Simulation summary

DFT-r2SCAN gives La7Be3B39 in R3 a bulk modulus of 166 GPa.
DFT-r2SCAN predicts that YNbO4 in P2/c, No. 13 has a bulk modulus of 162 GPa.